DFT results

Formula	Symmetry	Method	Remark	Energy of mixing from Ta5Nb4 and Ti5Nb4 in the Fmmm structure [meV/atom]
Ta2Ti3Nb4	Fmmm	LDA (VWN)	doubtful: it includes the strain energy of another functional's geometry	23.70